DFT results

r²SCAN run on Cd2CuScTe4 (Aem2, #39) finished: reciprocal of the direction-averaged inverse hole effective mass = 0.590 m₀, energy difference ΔE with respect to the I-42m ordered configuration = 5.147 meV/atom
GLLB-SC run on GaInP2 (P3m1, #156), -1.5% (0001) biaxial strain finished: reciprocal of the direction-averaged inverse hole effective mass = 0.268 m₀